Simulation summary

r2SCAN+rVV10 predicts that the reaction Ge-Se + CH3OH → Ge-OCH3 + H-Se of one molecule with one Ge-Se bond in amorphous phase of GeSe (mean over 3 typical bonds) (remark: barely checked against measurements; a learned potential made the glass; probably about 0.2 eV too low, to judge by coupled cluster on molecules; many such bonds gave no path; at some sites a higher saddle may lie on the way; at some sites it includes a lasting rearrangement of the glass) has a transition-state energy (relative to the free gas and the empty glass) of 2.30 eV.

r2SCAN gives Mn at the Σ11 (332)[1-10] symmetric tilt grain boundary in bcc Mo (1.07 solute atoms per nm²) (remark: this method missed its lab check) a segregation energy from its most stable site in bulk Mo (negative if bound) (most stable site) of -0.51 eV.

r2SCAN-D4//ωB97X-D3(BJ) gives the gas-phase silylation Pt(MeCp)(CH3)3 + SiHCl3 → Pt(SiCl3)(MeCp)(CH3)2 + CH4 (remark: not checked against measurements) a reaction enthalpy at 298 K of -152.3 kJ/mol.

r2SCAN ΔSCF gives an O atom (neighbours Ga at 1.86 Å (which has 4 O), In at 2.09 Å (5 O), In at 2.19 Å (6 O); 2.49 Å from the defect) at interstitial H (charge -1; as H on metal; nearest metals Zn at 1.6 Å, In at 1.9 Å, Ga at 2.5 Å, Ga at 3.0 Å and Ga at 3.4 Å) in amorphous In-Ga-Zn-O (In:Ga:Zn = 1:1:2) (remark: not checked against measurements; a learned potential made the glass; usually not the lowest form at this charge; includes a lasting rearrangement of the glass; without the cell's charged background, about 0.2 eV higher per unit of positive charge) a core-level O 1s binding-energy shift (relative to its element's mean in the defect-free film) of -0.45 eV.

r2SCAN-D4//ωB97X-D3(BJ) predicts that the reaction of Ga(C2H5)3 with HBr to form Ga(C2H5)2Br and C2H6 in the gas phase has a reaction enthalpy at 298 K of -174.4 kJ/mol.

r2SCAN+rVV10 predicts that the reaction O-Ti(OiPr)3* → O-TiH(OiPr)2* + Me2C=O (β-hydride elimination; following O-H* + Ti(OiPr)4 → O-Ti(OiPr)3* + iPrOH; the grafted Ti is bonded to one O and one OH of the surface) on anatase TiO2(001) ALD starting surface with 4.7 terminal hydroxyls (OH) per nm² (1.28 nm² cell) (remark: not checked against measurements; the saddle may be that of another motion) has an activation barrier of 2.18 eV and a reverse barrier (from the adsorbed products) of 0.23 eV.

PBEsol predicts that Cu diffusion along the coincidence interface of Al(111) with Ti-terminated TiN(111) (matched at 13:12 surface cells, rotated by 16.1°, TiN strained by -1.7% and -1.7%) (remark: the same calculation in r2SCAN missed its lab check; an idealized interface) has an activation energy including any defect formation (along [-101]) of 1.11 eV, an activation energy including any defect formation (along [1-21]) of 1.11 eV, an activation energy in the easiest direction minus the bulk's of -0.23 eV and an activation energy in the easiest direction minus the bulk's, plus the segregation energy of -0.39 eV.

HSE06 on r2SCAN+rVV10 geometries predicts that an antiparallel bilayer of H-WTe2 on HfS2 in AbC BaB stacking (sites lettered from the bottom, anions in capitals, strained to a common lattice) (remark: not checked against measurements; rough, as the gap is nearly or fully closed) has a calculated band gap of 0.03 eV.

HSE06 gives a H_{i}-Al_{Si} pair in zircon (ZrSiO4) (charge +1, spin 1/2, about C1 symmetry, nucleus: Al with 4 O at 1.68 to 1.81 Å, part of the defect, 1.81 Å from the atom with the most spin) (remark: the isotropic part lacks core polarization) a principal ²⁷Al hyperfine value (smallest in size) of -18.1 MHz, a principal ²⁷Al hyperfine value (middle in size) of -22.2 MHz and a principal ²⁷Al hyperfine value (largest in size) of -22.9 MHz.

RPBE//rev-vdW-DF2 gives the loss of one H atom from adsorbed CH3OH to the Ru(0001) surface, leaving CH2OH* and H*, at a C2H5 precoverage of 5.9 per nm² (1.02 nm² cell) (remark: the barrier may be too high, as the path starts above the reactants' lowest state; the reactant is unbound in this method, so this means little) an activation barrier from the adsorbed reactant of 1.66 eV.

LAK on r2SCAN geometries predicts that an O atom (bonded to 4 In at 2.09 to 2.37 Å) in amorphous In-Ga-Zn-O (In:Ga:Zn = 5:1:6) (defect-free, quenched sample 7) (remark: such values missed their lab check; a learned potential made the glass) has a quadrupole coupling C_Q of ¹⁷O of 2.81 MHz.

r2SCAN on r2SCAN+rVV10 geometries predicts that Cl-substituted 2H-WSe2 (P63/mmc, 1.56% of Se replaced, N_Cl = 5.0×10²⁰ cm⁻³) (bulk layered crystal, periodic array of neutral dopants, at the undoped r2SCAN+rVV10 lattice, no spin-orbit coupling) (remark: not checked against measurements) has a Fermi level above the conduction band edge (undoped host with as many electrons in rigid bands) of 0.132 eV and a density of states at the Fermi level (undoped host with as many electrons in rigid bands) of 6e+21 per eV per cm³.

ωB97M-V//ωB97X-D3(BJ) gives the gas-phase dissociation NiH(iPr-amd) → NiH + iPr-amd (iPr-amd: N,N'-diisopropylacetamidinato) (remark: not checked against measurements) a bond dissociation energy at 0 K of 2.95 eV.

HSE06 ΔSCF on r2SCAN geometries predicts that a Zn_{Ga}-S_{As} pair in CuAu-I ordered In0.5Ga0.5As (P-4m2) (In and Ga in alternate (001) planes (the real alloy is mostly random), charge 0, atom: Zn with 3 As at 2.45 to 2.46 Å and 1 S at 2.58 Å, part of the defect) (remark: such values missed their lab check, which had only other elements; one k-point can split like atoms by about 0.3 eV) has a core-level Zn 2p binding-energy shift (relative to Zn on Ga's site at charge -1) of 0.51 eV.

r2SCAN + a Boltzmann size-effect model gives delafossite platinum cobaltate ((10-11) top surface, current in that plane and perpendicular to [-12-10], single crystal with fully diffuse surfaces) (remark: not checked against measurements; its bulk resistivity comes from a calculation that missed its lab check) a square-wire resistivity at 295 K (5 nm wide) of 143000 μΩ cm, a square-wire resistivity at 295 K (10 nm wide) of 73500 μΩ cm and a square-wire resistivity at 295 K (20 nm wide) of 38700 μΩ cm.

ωB97M-V//ωB97X-D3(BJ) gives the homogeneous gas reaction MoOCl4 + GeH3 → MoOCl3 + GeH3Cl (abstraction route) (remark: this method missed its lab check on transition metals' reaction enthalpies) a reaction enthalpy at 298 K of -229.3 kJ/mol, a Gibbs energy of reaction at 100 °C and 1 bar of -240.3 kJ/mol, a Gibbs energy of reaction at 200 °C and 1 bar of -242.8 kJ/mol, a Gibbs energy of reaction at 300 °C and 1 bar of -245.2 kJ/mol and a Gibbs energy of reaction at 400 °C and 1 bar of -247.5 kJ/mol.